DFT results

| formula | symmetry | functional | remark | HSE06 minimum direct gap deformation potential dE_g^dir/d ln V [eV] |
|---|---|---|---|---|
| Rh2S3 | R-3c | HSE06 under pressure (with r2SCAN's cells and pressures) | - | 0.26 |
| CdK6P2Te | R-3m | HSE06 under pressure (with r2SCAN's cells and pressures) | - | -2.76 |
| Br6Cs2ErTl | P2_1/c | HSE06 under pressure (with r2SCAN+rVV10's cells and pressures) | 4f levels left out | 2.98 |
| As2CaCu2Mg | P-3m1 | HSE06 under pressure (with r2SCAN's cells and pressures) | - | -5.58 |
| Tl4SiO4 | I41/a | HSE06 under pressure (with r2SCAN's cells and pressures) | - | 6.55 |
| CoO3Rh | R3c | HSE06 under pressure (with r2SCAN's cells and pressures) | - | -2.30 |